First-principles data

When La1 Lu1 O3 (C2/m) (ε_[100] = +2%, uniaxial) is calculated with DFT-r2SCAN, the longest La–neighbour distance in the first coordination sphere is 2.617 Å and the average lateral strain is -0.665 %.

When Ba1 Bi1 Cl8 La1 (C2) (ε_[010] = +1%, uniaxial) is calculated with DFT-PBEsol, the longest La–neighbour distance in the first coordination sphere is 2.902 Å and the average lateral strain is -0.282 %.

When LaYTa2O8 (P2) (+0.5% uniaxial strain along [010]) is calculated with DFT-PBE, the longest La–neighbour distance in the first coordination sphere is 2.697 Å.

We ran DFT-r2SCAN on La2 O6 W1 (P2_12_12_1) (ε_[010] = +1%, uniaxial) and found that its longest La–neighbour distance in the first coordination sphere is 2.691 Å and its average lateral strain is -0.286 %.

When F6 La1 Lu1 (P2/m) (ε_[010] = +1.6%, uniaxial) is calculated with DFT-PBE, the longest La–neighbour distance in the first coordination sphere is 2.468 Å and the average lateral strain is -0.322 %.

When Al1 La2 Lu1 O6 (Pm) (biaxial ε∥ = -0.8%, (001) plane) is calculated with DFT-PBE, the longest La–neighbour distance in the first coordination sphere is 2.587 Å and the out-of-plane strain normal to (001) is 1.466 %.

We ran DFT-PBEsol on K1 La1 O6 Ti2 (Amm2) (biaxial ε∥ = -0.5%, (001) plane) and found that its longest La–neighbour distance in the first coordination sphere is 2.787 Å and its out-of-plane strain normal to (001) is 0.349 %.

We ran DFT-r2SCAN on La1 O1 S1 (Cmce) (biaxial ε∥ = -1.5%, (001) plane) and found that its longest La–neighbour distance in the first coordination sphere is 2.419 Å and its out-of-plane strain normal to (001) is 1.107 %.

When La2Pd2ZnSn (Pc) (-2.4% biaxial strain in the (100) plane) is calculated with DFT-PBEsol, the longest La–neighbour distance in the first coordination sphere is 3.951 Å and the out-of-plane strain normal to (100) is 3.834 %.

When FeB-type LaSi (Pnma) (4 GPa) is calculated with DFT-PBEsol, the longest La–neighbour distance in the first coordination sphere is 3.214 Å and the volume change is -4.864 %.

When Al3 La2 Lu1 O9 (Cmmm) (7.5 GPa) is calculated with DFT-PBE, the longest La–neighbour distance in the first coordination sphere is 2.748 Å and the volume change is -3.478 %.

When La2Lu2N3F3 (Pm) (-1% biaxial strain in the (001) plane) is calculated with DFT-r2SCAN, the longest La–neighbour distance in the first coordination sphere is 2.748 Å and the out-of-plane strain normal to (001) is 1.040 %.